Simulation summary

tetragonal calcium titanate perovskite, [100]–[001] shear strain: +1.5% | HSE06+BSE | exciton binding energy (lowest direct state) 0.492 eV | refractive index n at 589 nm with electron-hole interaction 2.475; vs measured: unstrained CaTiO3 (Pnma): refractive index = 2.35 (at 589 nm)
3R-MoS2 in R3m, +4.5% shear strain between [1-100] and [0001] | r2SCAN+D3(BJ) (remark: doubtful) | m_e* 0.67 m_e; vs measured: MoS2 (P63/mmc): electron mass = 0.85 m_e (approximate, electron-doped surface layer, density of order 1e13 cm-2, ARPES)
Ta₂Ir₂Al in P4/mbm | MACE-MPA-0 (machine-learned potential) | ΔH_f -0.47 eV atom⁻¹
La3Cu4Ga4 in I-43m | DFT (PBEsol) | ΔH_f -0.42 eV atom⁻¹
TiVSi in P4/nmm | r2SCAN+rVV10 (remark: doubtful: it includes the strain energy of another functional's geometry) | ΔH_f -0.73 eV atom⁻¹
Nb₃WMo₃ in Fmm2, [010] axis strained uniaxially by -0.75% | DFT (PBEsol) | electronic density of states near the Fermi level (within about 0.2 eV) 0.596 states/eV per atom | E_strain 0.714 meV atom⁻¹ | tension-positive uniaxial stress -1.808 GPa
full-Heusler MnFe₂Si, biaxially strained by +1.5% in the (001) plane | LDA+SOC | electronic density of states near the Fermi level (within about 0.2 eV) 0.947 states/eV per atom | maximum atom-resolved spin moment 2.329 Bohr magnetons | maximum magnitude of the site-projected orbital moment 0.017 Bohr magnetons
ScPb₂NbO₆ in P4/mmm | DFT (PBEsol) (remark: doubtful) | direction-averaged hole mass m_h (harmonic mean) 0.453 m_e
Tl₂SrZn₂S₄ in C2/m | RS-DDH | calculated minimum vertical band gap 2.804 eV
N (nitrogen) in Immm | LAK | m_e* 2.21 m_e
WIrCoCu in F-43m | WC | avg. Fermi velocity v_F 2.728 10⁵ m/s | spin polarization P close to the Fermi level 57.58 %
HfTi₃O₈ in Cm, biaxially strained by +1% in the (001) plane | PET-OMat-S (machine-learned potential) | mean atomic volume 12.5 Å^3/atom
double perovskite LiLa₂NbO₆ | optB88-vdW (remark: doubtful) | direction-averaged hole mass m_h (harmonic mean) 2.406 m_e
C₁₀H₄F₂O₂Te in Pnma | DFT (PBEsol) | calculated minimum vertical band gap 2.711 eV
Cs3SO4F in I4/mcm | MVS | m_e* 0.43 m_e
K₄AuCuAsP in Cm | DFT (r2SCAN) | direction-averaged hole mass m_h (harmonic mean) 1.745 m_e
CoPt₂Cu₅ in I4/mmm, at the lattice parameters of CoPt₂Ni₅ | PBEsol+DMFT | largest paramagnetic-state d-shell local moment at long times 1.591 Bohr magnetons | maximum instantaneous local moment of a d shell 1.814 Bohr magnetons | m*/m_band 3.613
CdLaPd₂ in R3̄m | DFT (r2SCAN) | electronic density of states near the Fermi level (within about 0.2 eV) 0.484 states/eV per atom | avg. Fermi velocity v_F 5.405 10⁵ m/s
Rb2O in R-3m | SevenNet-0 (machine-learned potential) | elastic stiffness constant C11 27.71 GPa | elastic stiffness constant C12 5.49 GPa | elastic stiffness constant C13 -0.01 GPa | elastic stiffness constant C33 -0.01 GPa | elastic stiffness constant C44 0.00 GPa
IrTi₇ in P2/m | EV93 | electronic density of states near the Fermi level (within about 0.2 eV) 1.546 states/eV per atom
PuIn2 in Fd-3m | MACE-MPA-0 (machine-learned potential) | frequency of the lowest Γ-point optical mode (negative values denote imaginary frequencies) 23.21 cm^-1
LiGe₂P₃ in Cc | PET-MAD-S 1.6 (machine-learned potential) | mean atomic volume 20.4 Å^3/atom
Pb₄MgSe₂Te₃ in I4mm | PET-OMat-S (machine-learned potential) (remark: without LO-TO splitting) | maximum zone-center phonon frequency (no LO-TO splitting) 209 cm^-1
Sc₂ZnSb₄ in P4̄m2 | PET-MAD-S 1.6 (machine-learned potential) | Voigt–Reuss–Hill shear modulus 28.16 GPa | VRH Young's modulus 73.34 GPa | elastic stiffness constant C11 115.6 GPa | elastic stiffness constant C12 60.72 GPa | elastic stiffness constant C13 46.65 GPa | elastic stiffness constant C33 60.23 GPa